First-principles data

hydroxyl-terminated anatase-phase TiO2(001) carrying 4.7 singly coordinated OH groups per nm², after 1.6 OH groups per nm² were each replaced by one Cl, 1.28 nm² cell by r2SCAN+rVV10 (remark: from a provisional projection) => mean ICOHP for Cl-Ti pairs where the added Cl binds to 1 Ti -4.04 eV, ⟨ICOBI⟩(Cl–Ti), added Cl, CN_Ti = 1 0.78